crystal & symmetry & system & method & remark & formation energy [eV atom⁻¹] & measured \\
\hline
Hf1 Se2 Ta1 Te2 & Cm & - & r²SCAN+D3(BJ) & - & -0.9 & - \\
Au5 In2 Sb2 & P$\bar{3}$m1 & - & r²SCAN & - & -0.1 & - \\
Al2 Co1 Nb4 Ru3 & C2 & - & r²SCAN & - & -0.2 & - \\
Ga6 Ge1 Pd8 Sn1 & R3 & - & MACE-MPA-0 (machine-learned potential) & - & -0.6 & - \\
As6 Ba3 Ir3 Ni2 Ru1 & F222 & - & PET-OMat-S (machine-learned potential) & - & -0.6 & - \\
Ga1 In3 Se1 Te3 & Pm & - & rev-vdW-DF2 & - & -0.3 & - \\
Hf3Si2 & P4/mbm & - & GGA-PBEsol & - & -0.9 & - \\
In1 Pb1 Pd1 & Ima2 & - & LDA & - & -0.3 & - \\
C1 N3 Nb2 Ti2 & P4mm & - & HSE & doubtful: it includes the strain energy of another functional's geometry & -1.3 & - \\
O7 Pb4 S1 & R3 & - & GGA-PBEsol & - & -0.7 & O7 Pb4 S1 (phase not stated): formation enthalpy -388.8 kcal/mol (298 K) \\
In2 Mg6 Zn1 & P$\bar{6}$2m & - & GGA-PBEsol & - & -0.1 & - \\
Br5 Cs1 In1 Rb1 & Pmmm & - & PBEsol+D3 & - & -1.8 & - \\
Nb3PdS6 & R-3 & - & r²SCAN & - & -1.1 & - \\
Au2CuIn & I4/mmm & - & r²SCAN & - & -0.1 & - \\
Ta3NbNi2Si4 & Cm & - & LDA & doubtful: it includes the strain energy of another functional's geometry & -0.7 & - \\
Cu2 Hf1 S3 & C2/m & - & r²SCAN & - & -1.0 & - \\
Ag3 Cu1 Ge4 P4 S4 & R3m & - & GGA-PBEsol & - & -0.1 & - \\
Cr1 Se6 Ta2 & C2/m & 2D sheet, 1 layer & HSE & doubtful: it includes the strain energy of another functional's geometry & -0.9 & - \\
P1 S2 Ti2 & R$\bar{3}$m & 2D sheet, 1 layer & vdW-DF3-opt2 & - & -1.3 & - \\
Ir1 Pd1 Sn1 Zn1 & I$\bar{4}$m2 & - & MS0 & doubtful: it includes the strain energy of another functional's geometry & -0.3 & - \\
Na4AlGaF10 & C2/m & - & GGA-PBEsol & doubtful: it relaxed to a cell whose proportions differ from the given one's by over 8% & -3.0 & - \\
Co4 Ti5 W1 & P4/mmm & - & r²SCAN+rVV10 & - & -0.2 & - \\
Ga4 Mg2 Zn3 & Fmmm & - & PET-OMAD-S (machine-learned potential) & - & -0.1 & - \\
Ga1 In1 N1 Sb1 & Pmn2$_1$ & - & GGA-PBEsol & - & 0.1 & - \\
Ge1 Ni1 Zr4 & I422 & - & LDA & doubtful: it includes the strain energy of another functional's geometry & -0.5 & - \\
Ba1 S3 Sc2 & P$\bar{3}$m1 & - & GGA-PBEsol & - & -2.0 & - \\
Br3 Pd1 & C2/m & 2D sheet, 1 layer & HSE06+D3(BJ) & doubtful: it includes the strain energy of another functional's geometry & -0.3 & - \\
B1 Ga1 P2 & Cmmm & - & PET-MAD-S 1.6 (machine-learned potential) & - & -0.2 & - \\
Ga1 Si3 Ti2 & Amm2 & - & rMS-RPBEl & doubtful: it includes the strain energy of another functional's geometry & -0.5 & - \\
Li1 Na1 Te1 & Pnma & - & vdW-DF2 & doubtful: it includes the strain energy of another functional's geometry & -1.1 & - \\
Hf1 Mg1 Zn2 & Fm$\bar{3}$m & - & HSE & doubtful: it includes the strain energy of another functional's geometry & -0.1 & - \\
Ni3 Ru1 Y4 & P4/mmm & - & r²SCAN-L & doubtful: it includes the strain energy of another functional's geometry & -0.4 & - \\